First-principles data

compound & symmetry & method & remark & formation energy [eV per atom] \\
\hline
Hg3MoN4 & Pmn21 & DFT (PBEsol) & - & 0.5 \\
ordered Mg$_{0.5}$Zn$_{0.5}$Te & #122 & r2SCAN meta-GGA & - & -0.8 \\
Mg$_{3}$NBi & #221 & GAM & - & -0.1 \\
V$_{2}$Ru$_{3}$ & #139 & r2SCAN-L & doubtful: it includes the strain energy of another functional's geometry & -0.2 \\